Calculated properties

WC run on Zr2VCo2Cu in C2/m finished: near-Fermi-level density of states (DOS, window half-width ≈ 0.4 eV) = 1.104 states/eV per atom
r2SCAN+D3(BJ) run on NbTe2 in P63/mmc, sheet, 2 layers finished: cleavage energy E_cl = 0.5 J m⁻²
r2SCAN+D3(BJ) run on MoCu₂Br₆ in R3̄ finished: unit-cell parameter a = 6.567 angstrom, lattice constant c = 18.52 angstrom, theoretical density = 5.061 g/cm^3, ⟨d_NN⟩ = 2.366 angstrom, average layer spacing d_avg = 6.172 angstrom
HSE06 run on Pd2InAl in P4/mmm, (110) surface, 4.3 Å film (remark: doubtful) finished: WF = 4.5 eV
BLYP run on LiNaS₂ in I4̄m2 finished: m_e* = 0.58 m0
WC run on MnRb₂I₆ in Fm3̄m, (111) surface, 19.2 Å film (remark: doubtful: it includes the strain energy of another functional's geometry) finished: surface formation energy = 0.1 J m⁻²
r²SCAN run on CrNbCN in P4/mmm, O substituting for N, 1 in 8 finished: near-Fermi-level density of states (DOS, window half-width ≈ 0.4 eV) = 0.348 states/eV per atom, total spin magnetic moment of the cell = 0.000 Bohr magnetons, maximum site-projected spin moment = 2.729 Bohr magnetons
r²SCAN run on In₂Ir₂Sr in I4/mmm, aluminum incorporated on the indium sublattice (Al_In), 1 in 10 finished: near-Fermi-level density of states (DOS, window half-width ≈ 0.4 eV) = 0.492 states/eV per atom
MS0 run on NiMg₁₁Sr in C2/m, neutral magnesium-on-nickel antisite (Mg_Ni), 52-atom cell, from the pure elements (remark: doubtful: it includes the strain energy of another functional's geometry) finished: E_form = 0.0 eV
r2SCAN+D3(BJ) run on Hf₂Te₃SCl₄ in Cm finished: volume per atom = 27 Å3/atom
r²SCAN run on MgIrP in P-62m finished: heat of formation = -0.7 eV/atom
r2SCAN+SOC run on Ir3Ni in P4/mmm, neutral Ni-on-Ir antisite (next to 12 Ir), 32-atom cell finished: near-Fermi-level density of states (DOS, window half-width ≈ 0.4 eV) = 1.106 states/eV per atom
PBEsol run on Pd₂RbCs₃H₈ in P4̄ finished: volume per atom = 23 Å3/atom
PBEsol run on Sc₂S in P6₃/mmc, (101̄0) surface, 8.9 Å film finished: surface formation energy = 1.4 J m⁻²
optB86b-vdW run on CuNb₂ in I4/mcm, (101) surface, 13.3 Å film finished: near-Fermi-level density of states (DOS, window half-width ≈ 0.2 eV) = 1.164 states/eV per atom
SevenNet-0 (machine-learned potential) run on Zr2NbCo4Ge4 in Imm2 finished: polycrystalline shear wave velocity = 2.327 km/s, θ_D from the mean sound velocity = 317.3 K